amorphous Al2O3 (7.2 OH·nm⁻²) following chemisorption of Ru(chd)(CO)3 as Ru(chd)(CO)2* + CO, H2 adsorbed, 1.11 nm² cell / r2SCAN+rVV10 (remark: one patch of a glass that a learned potential made; the slab has a lower form) / adsorption-induced change in cell dipole moment, positive with the positive end outward 0.00 e Å / zero-point correction to the adsorption energy, ΔE_ZPE 0.06 eV / harmonic adsorption entropy at 250 °C and 1 bar -81 J/(mol K)
bare Ru(0001) slab, reaction [C2H4S2]H* + Hf(NMe2)4 → [C2H4S2]Hf(NMe2)3* + HNMe2 (Hf(NMe2)4 = tetrakis(dimethylamido)hafnium) at a full inhibitor layer of 1,2-ethanedithiol (bound by ethanedithiol → C2H5S2* + ½ H2; 3.2 per nm²), less one molecule per cell,, 1.57 nm² cell / r2SCAN+rVV10 / transition-state Bader charge of the reacting S atom -0.31 e / transition-state Bader charge of the reacting H atom 0.23 e / transition-state Bader charge of the reacting Hf atom 2.40 e / transition-state Bader charge of the reacting N atom -1.24 e